Computed values

HSE06 hybrid DFT predicts that CsCl-type caesium iodide (Pm-3m) has a highest zone-center phonon frequency with LO-TO splitting of 81.1 cm-1 and a long-wavelength LO phonon frequency ωLO of 81.1 cm-1. In the lab, it shows a zone-centre LO phonon of 85 cm⁻¹ (CsCl type, infrared reflectivity oscillator fit).
rev-vdW-DF2 predicts that AgAuTe4 (P2/c) (remark: the same as without the splitting, since it is a metal in rev-vdW-DF2) has a highest zone-center phonon frequency with LO-TO splitting of 162 cm-1.
r2SCAN meta-GGA predicts that EuPd2Si2 (I4/mmm) (remark: the same as without the splitting, since it is a metal in r²SCAN) has a highest zone-center phonon frequency with LO-TO splitting of 353 cm-1.
r2SCAN0 predicts that tetragonal strontium molybdate(VI) has a highest zone-center phonon frequency with LO-TO splitting of 960 cm-1.
PBE0 predicts that zircon-type neodymium orthovanadate has a highest zone-center phonon frequency with LO-TO splitting of 979 cm-1.
HSEsol gives ceria (cerium(IV) oxide) a highest zone-center phonon frequency with LO-TO splitting of 599 cm-1 and a long-wavelength LO phonon frequency ωLO of 599 cm-1. Experimentally, it has a zone-centre LO phonon of 597 cm⁻¹ (fluorite).
DFT (PBEsol) gives CaWO4 (I41/a) a highest zone-center phonon frequency with LO-TO splitting of 906 cm-1.
PBE+D3 predicts that rock salt barium monoselenide (Fm-3m) has a highest zone-center phonon frequency with LO-TO splitting of 170 cm-1 and a long-wavelength LO phonon frequency ωLO of 170 cm-1. Measurements on BaSe (Fm-3m) find a zone-centre LO phonon of 156 cm⁻¹.
revPBE predicts that zinc blende aluminium arsenide has a highest zone-center phonon frequency with LO-TO splitting of 378 cm-1 and a long-wavelength LO phonon frequency ωLO of 378 cm-1. When it is measured, the zone-centre LO phonon is 50 meV, or 403 cm⁻¹ (approximate value).
r2SCAN+D4 gives CuAs2O4 (P42/mbc) (remark: with HSE06's ε∞) a highest zone-center phonon frequency with LO-TO splitting of 787 cm-1.
B3LYP gives beta-sulfate of potash a highest zone-center phonon frequency with LO-TO splitting of 1185 cm-1.
HSEsol predicts that B2 thallous bromide has a highest zone-center phonon frequency with LO-TO splitting of 111 cm-1 and a long-wavelength LO phonon frequency ωLO of 111 cm-1. In the lab, it shows a zone-centre LO phonon of 101 cm⁻¹ (infrared reflectivity oscillator fit).
r2SCAN+rVV10 predicts that thallous chloride (TlCl) (Pm-3m) has a highest zone-center phonon frequency with LO-TO splitting of 170 cm-1 and a long-wavelength LO phonon frequency ωLO of 170 cm-1. In the lab, it shows a zone-centre LO phonon of 158 cm⁻¹ (infrared reflectivity oscillator fit).
HSEsol gives zirconium trisulphide (ZrS3) (P21/m) a highest zone-center phonon frequency with LO-TO splitting of 558 cm-1.
DFT (PBE) gives olivine lithium nickel phosphate a highest zone-center phonon frequency with LO-TO splitting of 1105 cm-1.
revPBE gives Ti3GeC2 (P63/mmc) (remark: the same as without the splitting, since it is a metal in revPBE) a highest zone-center phonon frequency with LO-TO splitting of 648 cm-1.
HSEsol gives Ti2InC (P63/mmc) (remark: the same as without the splitting, since it is a metal in HSEsol) a highest zone-center phonon frequency with LO-TO splitting of 671 cm-1.
BLYP gives rock-salt KCl (Fm-3m) a highest zone-center phonon frequency with LO-TO splitting of 190 cm-1 and a long-wavelength LO phonon frequency ωLO of 190 cm-1. Experiment gives KCl (Fm-3m) a zone-centre LO phonon of 212 cm⁻¹ (NaCl structure, electric-field-induced Raman).
HSE06 hybrid DFT gives wurtzite InN (P63mc) a highest zone-center phonon frequency with LO-TO splitting of 611 cm-1. In the lab, it shows a zone-centre LO phonon of 592 cm⁻¹ (wurtzite, 300 K, A1, 647 nm excitation, Raman scattering).
HSE06 hybrid DFT gives trigonal dilithium hexafluorozirconate a highest zone-center phonon frequency with LO-TO splitting of 627 cm-1.
PBEsol, harmonic, on the crystal relaxed again in that predicts that magnesium aluminum oxide spinel has a highest zone-center phonon frequency with LO-TO splitting of 827 cm-1.
r2SCAN0 gives pyrochlore lanthanum hafnium oxide a highest zone-center phonon frequency with LO-TO splitting of 777 cm-1.
PBE+D3 gives rock salt lead(II) selenide (Fm-3m) a highest zone-center phonon frequency with LO-TO splitting of 137 cm-1 and a long-wavelength LO phonon frequency ωLO of 137 cm-1. Experimentally, PbSe (Fm-3m) has a zone-centre LO phonon of 133 cm⁻¹ (NaCl type, 300 K).
rev-vdW-DF2 predicts that alpha-magnesium metal (remark: the same as without the splitting, since it has no polar mode) has a highest zone-center phonon frequency with LO-TO splitting of 243 cm-1.
HSEsol gives zinc-blende ZnSe (F-43m) a highest zone-center phonon frequency with LO-TO splitting of 256 cm-1 and a long-wavelength LO phonon frequency ωLO of 256 cm-1. When it is measured, the zone-centre LO phonon is 250 cm⁻¹ (zincblende).
B3LYP predicts that AlC3Ta4 (P63/mmc) (remark: the same as without the splitting, since it is a metal in B3LYP) has a highest zone-center phonon frequency with LO-TO splitting of 697 cm-1.
r2SCAN+D4 predicts that cubic indium(III) phosphide (F-43m) has a highest zone-center phonon frequency with LO-TO splitting of 342 cm-1 and a long-wavelength LO phonon frequency ωLO of 342 cm-1. In experiments on it, the zone-centre LO phonon is 345 cm⁻¹ (zincblende).
DFT (PBEsol) gives c-boron nitride a highest zone-center phonon frequency with LO-TO splitting of 1278 cm-1 and a long-wavelength LO phonon frequency ωLO of 1278 cm-1. When it is measured, the zone-centre LO phonon is 1305 cm⁻¹ (cubic, polycrystal, Raman scattering).
DFT (PBEsol) gives spinel LiTi2O4 (Fd-3m) (remark: the same as without the splitting, since it is a metal in PBEsol) a highest zone-center phonon frequency with LO-TO splitting of 628 cm-1.
revPBE gives wurtzite gallium(III) nitride a highest zone-center phonon frequency with LO-TO splitting of 686 cm-1. In experiments on it, the zone-centre LO phonon is 735 cm⁻¹ (wurtzite, 298 K, A1, Raman).
rev-vdW-DF2 gives Td-tungsten telluride (remark: the same as without the splitting, since it is a metal in rev-vdW-DF2) a highest zone-center phonon frequency with LO-TO splitting of 231 cm-1.
PBE+D3 gives BiCu3S3 (P212121) (remark: it relaxed far from the starting structure) a highest zone-center phonon frequency with LO-TO splitting of 362 cm-1.